Calculated properties

Calculations on a (001) slab of intermetallic ZrAgAl (approximately 11 Å thick, indexed in the ordered unit cell, with Au on the outermost Ag sites) with HISS+SOC yield a theoretical bandgap energy of 0.00 eV.

With r2SCAN+rVV10, we obtain for cubic intermetallic FeW$_3$ (Fm$\bar{3}$m, cubic) a theoretical bandgap energy of 0.00 eV.